r2SCAN+rVV10 gives Li2CsSb in Cmcm a density of 3.33 g/cm³, an energy above competing phases of 40 meV/atom and a cohesive energy of 2.37 eV/atom.
r2SCAN+rVV10 gives Ga5ZnNiCo in Pmn2_1 a density of 7.34 g/cm³, an energy above competing phases of 33 meV/atom, a cohesive energy of 3.55 eV/atom and a states at Fermi level of 0.20 per eV per atom.
When SiC (P63mc) is measured, the density is 3.2 g/cm³ (4-layer polytype, ceramic, sintered, mixed 4H/6H, powder with 1.69 wt% O). When SiC (β (cubic), F-43m) is measured, the cohesive energy is 6.34 eV per atom. r2SCAN+rVV10 gives 4H-carborundum in P6_3mc a density of 3.23 g/cm³, an energy above competing phases of -318 meV/atom and a cohesive energy of 6.59 eV/atom.
r2SCAN predicts that sodium wolframate in P-1 has a density of 4.48 g/cm³, an energy above competing phases of 32 meV/atom and a cohesive energy of 5.38 eV/atom.
r2SCAN+rVV10 predicts that GaInNa2Te4 in I-42m has a density of 5.18 g/cm³, an energy above competing phases of 3 meV/atom and a cohesive energy of 2.95 eV/atom.
r2SCAN gives Nb4TaHfGe6Sb5Te in P4mm a density of 9.01 g/cm³, a cohesive energy of 4.73 eV/atom and a states at Fermi level of 0.277 per eV per atom.
r2SCAN predicts that Co2LaAs2 in I4/mmm has a density of 7.82 g/cm³, an energy above competing phases of 59 meV/atom, a cohesive energy of 4.58 eV/atom and a states at Fermi level of 0.52 per eV per atom.
r2SCAN predicts that ScB2C in Pbam has a density of 3.51 g/cm³, an energy above competing phases of 19 meV/atom, a cohesive energy of 6.66 eV/atom and a states at Fermi level of 0.20 per eV per atom.
PBEsol gives Zr5Ge3O in P6_3/mcm a density of 7.55 g/cm³, an energy above competing phases of -36 meV/atom and a states at Fermi level of 0.47 per eV per atom.
As measured, Ni(IO3)2 (phase not stated) has a density of 5.07 g/cm³ (298 K). r2SCAN+U gives Ni(IO3)2 in P21 a density of 5.16 g/cm³ and an energy above competing phases of -98 meV/atom.
r2SCAN predicts that LaZrO2N in Pnma has a density of 6.51 g/cm³, an energy above competing phases of 19 meV/atom and a cohesive energy of 7.06 eV/atom.
r2SCAN predicts that Al3CuPd2Hf6 in R-3m has a density of 10.98 g/cm³, an energy above competing phases of 58 meV/atom, a cohesive energy of 5.56 eV/atom and a states at Fermi level of 0.97 per eV per atom.
r2SCAN+U predicts that Mn8Ca3SrO16 in P1 has a density of 4.86 g/cm³ and an energy above competing phases of 35 meV/atom.
r2SCAN+rVV10 gives CsNaLi6Si8O20 in Pm a density of 2.57 g/cm³, an energy above competing phases of 30 meV/atom and a cohesive energy of 5.79 eV/atom.
r2SCAN predicts that HfThC2 in R-3m has a density of 11.48 g/cm³, an energy above competing phases of 171 meV/atom, a cohesive energy of 7.48 eV/atom and a states at Fermi level of 0.17 per eV per atom.
r2SCAN gives Pd5Se4 in P2 a density of 7.66 g/cm³, an energy above competing phases of 90 meV/atom and a states at Fermi level of 0.44 per eV per atom.
r2SCAN gives Lu3AlO6 in R-3 a density of 8.71 g/cm³, an energy above competing phases of 33 meV/atom and a cohesive energy of 7.07 eV/atom.
r2SCANh gives Cu15BeB16PSe31 in P1 a density of 5.61 g/cm³ and an energy above competing phases of 30 meV/atom.
r2SCAN predicts that Ga4ZnNi4Co3 in P3m1 has a density of 8.90 g/cm³, an energy above competing phases of 44 meV/atom, a cohesive energy of 4.05 eV/atom and a states at Fermi level of 0.54 per eV per atom.
r2SCAN+D4 gives ScGeTe3 in R-3 a density of 5.29 g/cm³ and an energy above competing phases of -28 meV/atom.
r2SCAN predicts that PdLu2 in I4/mmm has a density of 10.68 g/cm³, a cohesive energy of 4.83 eV/atom and a states at Fermi level of 0.769 per eV per atom.
r2SCAN+rVV10 predicts that ZnRhSb in R-3m has a density of 8.89 g/cm³, a cohesive energy of 3.83 eV/atom and a states at Fermi level of 0.384 per eV per atom.
r2SCAN predicts that Pb2Ta2O7 in C2 has a density of 9.72 g/cm³, an energy above competing phases of 52 meV/atom and a cohesive energy of 6.24 eV/atom.
r2SCAN gives Ni3Ru2Al6 in P-3m1 a density of 6.20 g/cm³, an energy above competing phases of 32 meV/atom, a cohesive energy of 5.08 eV/atom and a states at Fermi level of 0.18 per eV per atom.